DFT results

DD-PBE0 run on Cl on O's site in amorphous In2O3, mean over sites, Fermi level at the conduction band minimum, against ½Cl2 and ½O2 (remark: a learned potential made the glass; not checked against measurements; some sites trap no further electrons) finished: E^f (q = +1) = 1.56 eV
r²SCAN run on amorphous-phase InGaZnO4, Zn atom (bonded to 4 O; 3.45 Å from the defect) at interstitial H (charge -1; as a hydroxyl; nearest metals Ga at 2.6 Å, Zn at 2.6 Å, Zn at 2.7 Å, In at 3.0 Å and Ga at 3.2 Å) (remark: such values missed their lab check; a learned potential made the glass; it may ionize in a larger cell; metals trap two of the electrons, and in HSE06 such forms are almost never as stable as charge +1; includes a lasting rearrangement of the glass) finished: C_Q (e²qQ/h) of ⁶⁷Zn = 19.9 MHz, EFG tensor asymmetry = 0.44
RPBE//rev-vdW-DF2 run on *NH3 + *I → *NH2 + *HI on Ru(0001) (remark: not checked against measurements) finished: ΔE_rxn (species adsorbed separately) = 2.23 eV
r2SCAN+rVV10 run on fluorinated monoclinic HfO2(-111), with 18.3 F per nm², N atom (bonded to 2 C and Hf; one of 2 alike) of intact adsorbed Hf(NMe2)4, coverage 0.76 per nm² (remark: the surface is metastable, as it has a lower form; a bond of the surface opens) finished: minimum bond distance r_min(N–C) = 1.45 Å, d_max(N–C) = 1.46 Å, N-Hf bond distance = 1.99 Å, height along the surface normal, measured from the adsorbate-free slab's topmost heavy atom = 2.3 Å
r²SCAN run on F-43m phase of InAs with Ge-for-As substitution at 6.25% of the As positions (doping level 1.1×10²¹ cm⁻³), periodic dopant array, charge state q = 0, cell fixed to the undoped r2SCAN+rVV10 lattice, no SOC (remark: the same calculation in HSE06 missed its lab check) finished: absorption-edge blueshift = 0.485 eV, m*_h,opt = 0.480 m_e, bare plasma energy = 1.79 eV
PBE0-D3(BJ) on r2SCAN+rVV10 geometries run on hydrogenated amorphous silicon carbonitride (SiCN:H) with 21% H (modelled as Si46N32C26H28), reaction Si-C + HF → Si-F + H-C of one molecule with one Si-C bond, at one 1.88 Å bond picked as typical, with the attacked Si bonded to 4 C, and the leaving C to 1 H and 3 Si at angles of 92°, 113° and 137° to the bond (remark: the glass is a bond-switching model; this glass's gap and easiest reactions may be those of defects; the highest of 2 saddles) finished: calculated zone-center band gap of the transition-state supercell = 4.58 eV
GGA-PBEsol run on Mo3Al in Pm-3n, Al self-interstitial (remark: not checked against measurements) finished: effective E_f of the defect in stoichiometric material at 300 °C = 7.08 eV
RPA@PBEsol//r2SCAN+rVV10 run on TiCl4 adsorbed on hydroxylated α-Al2O3(0001), with 15.3 bridging OH per nm², coverage 0.73 per nm², intact (remark: not checked against measurements) finished: binding energy to the surface (negative if bound) = -0.87 eV
scalar-relativistic Hartree-Fock run on W + Au system (two neutral atoms in free space), energies in the center-of-mass system, collision at zero impact parameter, lowest state found (remark: not checked against measurements) finished: distance of closest approach at 1000 eV = 0.774 Å, distance of closest approach at 3000 eV = 0.586 Å
HSE run on Si_3≡C• defect near the interface of SiO2 on the polar faces of 4H-SiC, interface 2 (SiO2 on the carbon face, (000-1), of 4H-SiC), 1.0 Å into the 4H-SiC (remark: one site in one model) finished: total spin magnetization in charge state 0 = 1 μB, C–Si bond length, the shortest bond of the C atom, in charge state 0 = 1.839 Å, q_IAO(C), charge state 0 = -0.83 e, maximum Hirshfeld spin moment on a single atom (C), charge state 0 = 0.60 μB
scalar-relativistic LDA run on an isolated pair of neutral B and Tc atoms, lowest electronic state found, head-on collision, by centre-of-mass energy (remark: not checked against measurements) finished: distance of closest approach at 1 eV = 1.279 Å, distance of closest approach at 3 eV = 1.238 Å, distance of closest approach at 10 eV = 1.139 Å, distance of closest approach at 30 eV = 0.990 Å, distance of closest approach at 100 eV = 0.778 Å, distance of closest approach at 300 eV = 0.575 Å
RPBE//rev-vdW-DF2 run on the reaction MoOBr3* → MoOBr2* + Br* on Mo(110) precovered with 8.9 C per nm², 1.12 nm² cell (remark: the layer has a lower arrangement that the search missed; the surface itself rearranges; may include a further rebuilding of the surface; the clean surface was searched harder than the layer) finished: change in apparent activation energy relative to the clean surface, both measured from the gas phase = 0.26 eV
r2SCAN + defect scattering theory run on IrSi in Pnma, vacancy on the Ir sublattice (remark: not checked against measurements; the crystal distorts easily, so it may depend on the cell; only the initial slope, as a whole at.% may add far less; may depend on the cell's size; may not be converged with the cell's size) finished: orientationally averaged specific residual resistivity (dilute limit) = 87.3 μΩ cm per at.%, a-axis residual resistivity per atomic percent in the dilute limit = 156 μΩ cm per at.%, b-axis residual resistivity per atomic percent in the dilute limit = 19.0 μΩ cm per at.%, Δρ_0,c per at.% in the dilute limit = 87.3 μΩ cm per at.%
RPBE//rev-vdW-DF2 run on reaction Al(CH3CH(CH2)CH3)* + H* → Al* + CH3CH(CH3)CH3* on Al-terminated θ-CuAl2(001) (remark: a lower minimum lies just before the saddle) finished: E_act vs. separately adsorbed reactants = 1.34 eV
DD-PBE0 run on nitrogen-on-oxygen substitutional defect in amorphous indium-gallium-zinc oxide (In:Ga:Zn molar ratio of 3:1:1), fourfold O site in the pristine host with Ga at 1.87 Å and In at 2.18, 2.25 and 2.30 Å, E_F = E_C, ½N2 and ½O2 as references (remark: a learned potential made the glass; not checked against measurements, and a related check on crystals missed; a single hole may be bound too weakly; one site in one model) finished: E^f (q = 0) = 5.02 eV
LDA on r2SCAN+rVV10 geometries run on short-circuited RhAl/PbTiO3/RhAl (001) heterostructure with Rh-terminated RhAl and with PbTiO3 in the tetragonal P4mm phase, 16 cation planes thick, ending in TiO2 below and PbO above, CsCl-type RhAl strained to fit the film, abrupt single-domain model, at the bottom electrode (remark: the same calculation in r2SCAN+rVV10 missed its lab check; the electrode is strained by up to 7.8%; carriers spilled into the film in r2SCAN+rVV10, so barriers and fields reflect a pinned band edge, not the interface; includes any change in the interface's bonding) finished: change in electron Schottky barrier height on polarization reversal (P away from minus toward the electrode) = 1.10 eV